DFT results

Y2Sc2GaN5 in R3m, -1% biaxial strain in the (0001) plane; SevenNet-l3i5 (machine-learned potential); V/N: 12 Å3/atom
rhombohedral cadmium zinc sulfide (CdZn4S5) in R3m; DFT-PBEsol; a: 3.841 angstrom; unit-cell edge length c: 47.58 angstrom; density: 4.377 g/cm3; avg. NN distance rNN: 2.335 angstrom; shortest Zn–X distance (X in the first shell): 2.311 angstrom; longest center-to-vertex distance in the Zn coordination polyhedron: 2.342 angstrom
rhombohedral AlLaO3; DFT-PBE (remark: doubtful: it includes the strain energy of another functional's geometry); ΔHf: -3.2 eV atom⁻¹ [experimental value: formation enthalpy = -3588 kJ/mol for La2Al2O6 (298 K)]
cubic Ru in Im-3m; DFT-PBEsol; average DOS within approximately ±0.2 eV of the Fermi level: 1.780 states/eV per atom